{"formula": "NiTeSe", "sg": "P3m1, no. 156", "xc": "PBEsol", "lattice constant a [angstrom]": 3.696, "c-axis length [angstrom]": 4.905, "density [g/cc]": 7.593, "mean nearest-neighbor separation [angstrom]": 2.457, "minimum distance between any two atoms [angstrom]": 2.421, "lab value": "NiTeSe (kitkaite, P-3m1): density 7.22 g/cm³ (measured specific gravity)"}
{"formula": "ordered Sn0.25Si0.75", "sg": "P2/m, no. 10", "xc": "SCAN", "remark": "doubtful: it includes the strain energy of another functional's geometry", "enthalpy of formation [eV atom⁻¹]": 0.14}
{"formula": "CoCuGe2", "sg": "Pmn21, no. 31", "xc": "PBEsol", "lattice constant a [angstrom]": 3.476, "cell parameter along the b axis [angstrom]": 5.337, "c-axis length [angstrom]": 5.808, "density [g/cc]": 8.252, "mean nearest-neighbor separation [angstrom]": 2.344, "minimum distance between any two atoms [angstrom]": 2.325}
{"formula": "thortveitite-type indium pyrosilicate(110) surface", "case": "15.6 Å thin film", "xc": "HSE06@PBE", "CBM depth below vacuum [eV]": 4.47}
{"formula": "SnSiS3", "sg": "R3c", "xc": "PET-OMAD-S (machine-learned potential)", "enthalpy of formation [eV atom⁻¹]": -0.39}
{"formula": "PdAu(11-20) surface", "sg": "R-3m, no. 166", "case": "8.6 Å thin film", "xc": "PBE", "work function [eV]": 5.06}
{"formula": "Ag2Cd(001) surface", "sg": "Immm, no. 71", "case": "18.0 Å thin film", "xc": "PBEsol", "electronic density of states near the Fermi level (within about 0.2 eV) [states/eV per atom]": 0.309}
{"formula": "ordered Ge0.5Si0.5O2(100) surface", "sg": "Pmn21, no. 31", "case": "7.0 Å thin film", "xc": "HSE06@PBE", "IP [eV]": 8.34}
{"formula": "ordered PbS0.8Te0.2(010) surface", "sg": "C2/m, no. 12", "case": "6.5 Å thin film", "xc": "HSE06", "IP [eV]": 4.80}
{"formula": "cubic CsO4Cl(001) surface", "sg": "F-43m, no. 216", "case": "4.0 Å thin film", "xc": "LDA", "IP [eV]": 7.10}
{"formula": "Janus SnSSe", "sg": "P3m1", "case": "sheet, 1 layer", "xc": "PBEsol+D3(BJ)", "theoretical lowest direct band-gap energy E_dir [eV]": 1.389}
{"formula": "wurtzite magnesium telluride(11-20) surface", "sg": "P63mc, no. 186", "case": "6.9 Å thin film", "xc": "r2SCAN", "mean nearest-neighbor separation [angstrom]": 2.739, "film thickness measured between the outermost atomic centers [angstrom]": 4.879, "minimum distance between any two atoms [angstrom]": 2.715}
{"formula": "Li3TlTe2Se", "sg": "P4/mmm, no. 123", "xc": "r2SCAN", "bulk modulus B [GPa]": 31}
{"formula": "ordered Zr0.25Ti0.75O2", "sg": "Pm, no. 6", "case": "Ga atom occupying a Ti lattice site (site 1 of 3), on 1 of 6 sublattice sites", "xc": "PBE", "net μ_spin per cell [μ_B]": 1, "largest on-site spin moment [μ_B]": 0.212}
{"formula": "ordered GeS0.5Te0.5(010) surface", "sg": "Cm, no. 8", "case": "10.0 Å thin film", "xc": "LDA", "theoretical band gap Eg [eV]": 0.64}
{"formula": "AlAg3", "sg": "Pm-3m, no. 221", "xc": "PBE", "bulk modulus B [GPa]": 97}
{"formula": "ordered In0.75Al0.125Ga0.125N", "sg": "Cm, no. 8", "xc": "PBEsol", "average electron effective mass [m₀]": 0.05}
{"formula": "WVS4", "sg": "P-6m2, no. 187", "case": "In atom occupying a vanadium lattice site, on 1 of 4 sublattice sites", "xc": "PBE+D3(BJ)", "lattice constant a [angstrom]": 3.192, "c-axis length [angstrom]": 11.96, "average nearest-neighbor distance at the 6-coordinate dopant site [angstrom]": 2.546, "relative variation of the volume per atom [%]": 3.880}
{"formula": "ordered Hf0.75Zr0.25SSe", "sg": "P3m1, no. 156", "case": "two-dimensional structure, 2-layer slab", "xc": "PBE+D3(BJ)", "IP [eV]": 5.69}
{"formula": "SnGe5N8", "sg": "Pm", "case": "neutral Ge vacancy (site 1 of 5), 28-atom cell", "xc": "PBEsol", "average outward displacement of the defect's nearest neighbors [angstrom]": -0.091, "largest atomic shift in the host crystal [angstrom]": 0.243}
{"formula": "ordered BiSbS0.5Te2Se0.5", "sg": "Cm, no. 8", "xc": "LDA", "remark": "doubtful: it includes the strain energy of another functional's geometry", "E_mix (ref. Bi2Sb2STe5 and Bi2Sb2SSe5, both C2/m) [meV atom⁻¹]": -1.156}
{"formula": "Ta2WRu(110) surface", "sg": "P4/mmm, no. 123", "case": "6.7 Å thin film", "xc": "PBEsol", "work function [eV]": 4.72}
{"formula": "K8Ag2Au2Bi3Sb", "sg": "Cm, no. 8", "xc": "revPBE", "theoretical band gap Eg [eV]": 0.85}
{"formula": "AgCu3O2", "sg": "R-3m", "case": "neutral Ag vacancy, 24-atom cell, from the pure elements", "xc": "r2SCAN+D3(BJ)", "ΔEf [eV]": 0.71}